At the DFT-PBEsol level, the band of the torsion of OH bonded to Si (one mode per cell) at the reacting site after the step O-H* + Hf(MeCp)2Me(OMe) → O-Hf(MeCp)Me(OMe)* + MeCpH on α-cristobalite SiO2(101) with 4.9 single silanols per nm² (1.6 nm² cell) (remark: not checked against measurements; the product may have lower forms; rough, from few k-points) shows an in-plane IR intensity per cell (x + y) of 32 km/mol. According to r²SCAN+rVV10, the band of the bend of SiH bonded to three Si (2 modes per cell) at the reacting site after the step SiHCl3(g) → SiCl3* + H* (at the two atoms of one dimer (bare Si and bare Si)) on bare Si(001)-2×1 (supercell cross-section 2.4 nm²) (remark: not checked against measurements; the product may have lower forms) has an I_IR per cell (E ⊥ surface) of 2.1 km/mol.